Computed values

crystal & system & theory & remark & log10 of the rate constant in s⁻¹ (200 °C) & log10 of the rate constant in s⁻¹ (300 °C) & log10 of the rate constant in s⁻¹ (400 °C) \\
\hline
O diffusion into the Pt(111) surface & 14.8 oxygen adatoms per square nanometer (7 per cell), all left on the surface but the most weakly bound, which moves from its best buried site no deeper than 2.15 Å to its best site 2.15 to 4.3 Å deep & BEEF-vdW + harmonic transition-state theory on rescaled rev-vdW-DF2 geometries and vibrations & not checked against measurements; a host atom moved far off its site; metastable, as a structure with a displaced host atom lies lower; the saddle leads to a state with a displaced host atom & -3.6 & -0.7 & 1.4 \\